Computed values

Compound & Symmetry & Case & experiment & Theory & Remark & Result \\
\hline
Hf5Zr5Pt6 & Amm2 & - & - & r2SCAN & - & a-axis lattice constant 5.334 Å; lattice parameter b 14.25 Å; c-axis length 8.200 Å; ρ 13.43 g/cm^3; nearest-neighbor distance averaged over all atoms 2.771 Å; shortest Zr nearest-neighbour distance 2.665 Å \\
GeScBiTe$_4$ & I-4m2 & +1% uniaxial strain along [001] & - & r2SCAN & - & a-axis lattice constant 6.073 Å; c-axis length 12.18 Å; ρ 6.186 g/cm^3; nearest-neighbor distance averaged over all atoms 2.951 Å; shortest Sc nearest-neighbour distance 2.922 Å; first-shell Sc bond distance (max.) 3.038 Å \\
GaAs & - & -0.75% biaxial strain in the (110) plane & unstrained GaAs (F-43m): band gap 1.43 eV (bulk) & PBE0 & - & computed band gap 1.52 eV \\
high quartz (SiO$_2$) & - & -3% biaxial strain in the (0001) plane & - & PET-OMat-S (machine-learned potential) & - & strain energy per atom 11.35 meV per atom; mean in-plane stress (negative in compression) -4.295 GPa \\
Sn$_2$ZnO$_3$ & Cmm2 & - & - & PBE+D3 & - & computed minimum direct energy gap 1.354 eV \\
Ge2SiN4 & R3m & +4.5% biaxial strain in the (11-20) plane, other dimensions held & - & PBEsol & - & strain energy per atom 69.80 meV per atom; mean in-plane stress (negative in compression) 23.92 GPa \\
Al6N5Sb & P3m1 & - & - & r2SCAN & doubtful: it includes the strain energy of another functional's geometry & heat of formation -1.29 eV per atom \\
ordered W$_{0.25}$Mo$_{0.75}$O$_3$ & Pm & +3.6% shear strain between [100] and [001] & - & rev-vdW-DF2 & doubtful & m$_h$* (harmonic average over directions) 1.841 m_0 \\